Calculated properties

DFT (r2SCAN) predicts that Pt at the Σ5 (210)[001] symmetric tilt grain boundary in fcc Rh (one solute atom per 0.81 nm²) (remark: this method missed its lab check) has a min E_seg vs. substitutional solute in bulk Rh (E_seg < 0: segregation favored) of -0.29 eV.